* K2NaLaF6 (I4/m): HSE unit-cell edge length a 6.303 angstrom, unit-cell edge length c 9.153 angstrom, calculated density 3.234 g/cm3, nearest-neighbor distance averaged over all atoms 2.391 angstrom, shortest bond length from K to its first coordination sphere 2.771 angstrom, longest K–X distance (X = first-shell neighbor) 2.771 angstrom
* MgBeSnPbP4 (#82): r²SCAN unit-cell edge length a 5.630 angstrom, unit-cell edge length c 11.56 angstrom, calculated density 4.380 g/cm3, nearest-neighbor distance averaged over all atoms 2.343 angstrom
* Y6AsP4Bi (C2/m): r²SCAN unit-cell edge length a 7.129 angstrom, lattice parameter b 12.34 angstrom, unit-cell edge length c 7.119 angstrom, calculated density 5.302 g/cm3, nearest-neighbor distance averaged over all atoms 2.828 angstrom, β angle of the conventional unit cell 109.8 degrees
* Ba4Mg4AlGa3 (#107), uniaxial strain ε = +0.75% along [110]: r²SCAN unit-cell edge length a 6.877 angstrom, unit-cell edge length c 15.74 angstrom, calculated density 3.939 g/cm3, nearest-neighbor distance averaged over all atoms 3.108 angstrom, shortest bond length from Mg to its first coordination sphere 2.853 angstrom, longest Mg–X distance (X = first-shell neighbor) 2.915 angstrom
* PdAg2F5 (#12): GGA-PBEsol unit-cell edge length a 6.669 angstrom, lattice parameter b 9.964 angstrom, unit-cell edge length c 4.172 angstrom, calculated density 6.139 g/cm3, nearest-neighbor distance averaged over all atoms 2.073 angstrom, β angle of the conventional unit cell 125.5 degrees
* Cd2MgSSe2 (#164): GGA-PBEsol unit-cell edge length a 3.895 angstrom, unit-cell edge length c 9.517 angstrom, calculated density 5.832 g/cm3, nearest-neighbor distance averaged over all atoms 2.728 angstrom
* Ag8In3Sn (#160): r²SCAN unit-cell edge length a 5.555 angstrom, unit-cell edge length c 27.11 angstrom, calculated density 9.119 g/cm3, nearest-neighbor distance averaged over all atoms 2.916 angstrom, shortest bond length from In to its first coordination sphere 3.204 angstrom, longest In–X distance (X = first-shell neighbor) 3.426 angstrom
* Ga7AlTe2Se6 (#156), at p = 2 GPa: HSE06+D3 unit-cell edge length a 3.794 angstrom, unit-cell edge length c 31.62 angstrom, calculated density 5.242 g/cm3, nearest-neighbor distance averaged over all atoms 2.461 angstrom, shortest bond length from Se to its first coordination sphere 2.446 angstrom, longest Se–X distance (X = first-shell neighbor) 2.465 angstrom
* MoPd4 (#87), biaxially strained by +2% in the (001) plane: r²SCAN unit-cell edge length a 6.339 angstrom, unit-cell edge length c 3.753 angstrom, calculated density 11.49 g/cm3, nearest-neighbor distance averaged over all atoms 2.717 angstrom, shortest bond length from Pd to its first coordination sphere 2.717 angstrom, longest Pd–X distance (X = first-shell neighbor) 2.917 angstrom
* ZnCuMo2O8 (P-1), at 8 GPa: r²SCAN unit-cell edge length a 4.706 angstrom, lattice parameter b 5.553 angstrom, unit-cell edge length c 6.153 angstrom, calculated density 5.901 g/cm3, nearest-neighbor distance averaged over all atoms 1.817 angstrom, shortest bond length from O to its first coordination sphere 1.749 angstrom
* NaCuMnTeSe (#156): GGA-PBEsol unit-cell edge length a 4.163 angstrom, unit-cell edge length c 22.30 angstrom, calculated density 5.180 g/cm3, nearest-neighbor distance averaged over all atoms 2.643 angstrom
* LaFeSnN (#129), spin-unpolarized: r²SCAN unit-cell edge length a 3.928 angstrom, unit-cell edge length c 9.473 angstrom, calculated density 7.440 g/cm3, nearest-neighbor distance averaged over all atoms 2.294 angstrom
* TiWMoCo (#44), uniaxial strain ε = +1% along [010]: GGA-PBEsol unit-cell edge length a 3.111 angstrom, lattice parameter b 4.295 angstrom, unit-cell edge length c 8.570 angstrom, calculated density 11.21 g/cm3, nearest-neighbor distance averaged over all atoms 2.632 angstrom, shortest bond length from W to its first coordination sphere 2.622 angstrom
* V2Mn3CoSn2 (R3m): GGA-PBEsol unit-cell edge length a 4.187 angstrom, unit-cell edge length c 20.48 angstrom, calculated density 9.021 g/cm3, nearest-neighbor distance averaged over all atoms 2.525 angstrom
* Ba4SSe3 (Cmmm): r²SCAN unit-cell edge length a 9.320 angstrom, lattice parameter b 13.18 angstrom, unit-cell edge length c 4.659 angstrom, calculated density 4.748 g/cm3, nearest-neighbor distance averaged over all atoms 3.277 angstrom
* Sr2TiBiSe6 (#148): r²SCAN unit-cell edge length a 7.580 angstrom, unit-cell edge length c 17.08 angstrom, calculated density 5.311 g/cm3, nearest-neighbor distance averaged over all atoms 2.694 angstrom
* Fe4PtNi (#191): GGA-PBEsol unit-cell edge length a 4.010 angstrom, unit-cell edge length c 4.925 angstrom, calculated density 11.55 g/cm3, nearest-neighbor distance averaged over all atoms 2.364 angstrom, shortest bond length from Pt to its first coordination sphere 2.462 angstrom, longest Pt–X distance (X = first-shell neighbor) 2.639 angstrom
* Fe5Ge (#164), spin-unpolarized: GGA-PBEsol unit-cell edge length a 3.888 angstrom, unit-cell edge length c 4.849 angstrom, calculated density 9.205 g/cm3, nearest-neighbor distance averaged over all atoms 2.319 angstrom
* LaLuO3 (#156), uniaxial strain ε = +0.75% along [11-20]: GGA-PBEsol unit-cell edge length a 3.736 angstrom, unit-cell edge length c 5.871 angstrom, calculated density 8.407 g/cm3, nearest-neighbor distance averaged over all atoms 2.267 angstrom, shortest bond length from O to its first coordination sphere 2.143 angstrom, longest O–X distance (X = first-shell neighbor) 3.086 angstrom
* In3Al2BP6 (#156), at p = 1.5 GPa: r²SCAN unit-cell edge length a 3.900 angstrom, unit-cell edge length c 19.33 angstrom, calculated density 3.880 g/cm3, nearest-neighbor distance averaged over all atoms 2.317 angstrom, shortest bond length from B to its first coordination sphere 1.932 angstrom, longest B–X distance (X = first-shell neighbor) 1.932 angstrom
* Pb3SnSe2Te2 (#123), uniaxial strain ε = +1.5% along [110]: r²SCAN unit-cell edge length a 4.494 angstrom, unit-cell edge length c 12.70 angstrom, calculated density 7.468 g/cm3, nearest-neighbor distance averaged over all atoms 3.140 angstrom, shortest bond length from Te to its first coordination sphere 3.152 angstrom, longest Te–X distance (X = first-shell neighbor) 3.203 angstrom
* In5SbAs4 (#139): r²SCAN unit-cell edge length a 4.083 angstrom, unit-cell edge length c 28.89 angstrom, calculated density 6.865 g/cm3, nearest-neighbor distance averaged over all atoms 2.826 angstrom, shortest bond length from Sb to its first coordination sphere 2.887 angstrom, longest Sb–X distance (X = first-shell neighbor) 3.037 angstrom
* Hf4BC3 (#221), uniaxial strain ε = +1.6% along [111]: r²SCAN unit-cell edge length a 4.690 angstrom, calculated density 12.25 g/cm3, nearest-neighbor distance averaged over all atoms 2.345 angstrom, shortest bond length from Hf to its first coordination sphere 2.345 angstrom, longest Hf–X distance (X = first-shell neighbor) 2.345 angstrom, strain averaged over the two transverse directions -0.347 %
* P (#53): rev-vdW-DF2 unit-cell edge length a 3.354 angstrom, lattice parameter b 5.392 angstrom, unit-cell edge length c 4.125 angstrom, calculated density 2.757 g/cm3, nearest-neighbor distance averaged over all atoms 2.244 angstrom [experimental value: P (phase not stated): density = 1.83 g/cm³ (293 K)]